Q: What does PBEsol on HSE06 geometries give for a complex of a Ga atom occupying a Si lattice site and a vanadium atom occupying a Si lattice site in 4H-SiC in P63mc, #186 (polytype: 4H, defect charge: -1, total spin: 1/2, sites: hexagonal Si and quasi-cubic Si, approx. defect point group: Cs)?
A: The N↑ − N↓ summed over all C atoms is -0.01 electrons, the N↑ − N↓ summed over all Ga atoms is 0.00 electrons, the N↑ − N↓ summed over all Si atoms is 0.10 electrons and the N↑ − N↓ summed over all V atoms is 0.91 electrons.